- CsNaPo (space group P4/nmm): rSCAN formation energy -1.07 eV per atom